Simulation summary

With r2SCAN, we obtain for Li2AgSn (space group F-43m) a resistivity at 300 K of 9 μΩ cm.